First-principles data

Calculations on AuCdSi3As5 in P1 with DFT-r2SCAN yield an average volume per atom of 22.8 Å³/atom.
With DFT (LDA), we obtain for BiGeTe3 in R-3 an average volume per atom of 31.4 Å³/atom.
Calculations on InPaF6 in P-6 with DFT-r2SCAN yield an average volume per atom of 18.8 Å³/atom.
With DFT-HSE06, we obtain for CeCu3Cr4O12 in Im-3 an average volume per atom of 9.6 Å³/atom.